First-principles data

shorted metal-ferroelectric-metal structure of Pca2_1 HfO2(001) with Ti-terminated TiN(111) as top and bottom electrodes, 8 cation planes thick, rock-salt TiN strained to fit the film, abrupt single-domain model, polarization counted from cubic fluorite, with 1/2 O added and 1/2 H added for each outermost cation at its top interface, polarized toward the top interface by PBEsol on r2SCAN+rVV10 geometries (remark: not checked against measurements) → out-of-plane E-field in the film (negative if depolarizing) 0.6 MV/cm
Cl diffusion along the Σ = 5 symmetrical [001] tilt boundary on the (210) plane in body-centred cubic Mo by r²SCAN (remark: this method missed its lab check; may depend on the cell's width) → relative energy of the substitutional Cl–vacancy pair on Mo sites, referenced to the most stable Cl state there 0.77 eV
near-interface oxygen vacancy in a-La2O3/a-SiO2, 0.3 Å into the a-SiO2 from interface 1 by TASK (remark: one site in one model; the same calculation in HSE06 missed its lab check) → (+2/0) charge transition level above the a-La2O3 VBM 2.12 eV
gaseous CuHF, name: fluorohydridocopper by binary-encounter-Bethe (BEB) theory on Hartree-Fock orbitals with an ωB97M-V threshold (remark: not checked against measurements) → electron-impact total ionization cross section (TICS) at 15 eV 0.457 Å², electron-impact total ionization cross section (TICS) at 20 eV 1.33 Å², electron-impact total ionization cross section (TICS) at 30 eV 2.73 Å², electron-impact total ionization cross section (TICS) at 50 eV 4.03 Å², electron-impact total ionization cross section (TICS) at 70 eV 4.51 Å², electron-impact total ionization cross section (TICS) at 100 eV 4.67 Å²
α-GaN, lithium–sulfur complex (Li_Ga–S_N), charge 0, spin 1/2, about Cs symmetry, nucleus: Ga with 4 N at 1.94 to 1.96 Å, 3.51 Å from the atom with the most spin, mean of 2 alike by HSE (remark: the isotropic part lacks core polarization) → gallium-69 contact hyperfine constant -4.77 MHz, dipolar hyperfine coupling T(⁶⁹Ga) (A∥ = A_iso + 2T) 0.39 MHz
Al8SbAs7 (space group F-43m), vanadium (V, which isn't a vacancy) on Al's site, an ordered alloy, on the 16e site with 3 As + 1 Sb neighbours at a mean 2.49 Å by HSE (remark: this method missed its lab check) → most positive stable charge state 0.00 e, lowest stable charge state q -1 e
amorphous Ta50Si20N30 with one added Hf atom, relaxation started from the biggest holes in the network, averaged over sites by r²SCAN (remark: a learned potential made the glass) → Bader charge of Hf at rest 1.64 e, volume assigned to hafnium at rest by Bader partitioning of the charge density 12.7 Å^3, Hf magmom, relaxed site 0 μB, nearest-neighbor distance of Hf in the relaxed structure 2.11 Å
the transition state of the gas-phase abstraction SnCl2 + GeH3 → SnCl + GeH3Cl, doublet path by ωB97X-D3(BJ) → Sn-Cl distance (breaking bond) 2.62 Å, MBO of the breaking Sn–Cl bond 0.51, d(Ge–Cl) of the forming bond 2.39 Å, Mayer bond order (MBO) of the Ge–Cl bond being formed 0.58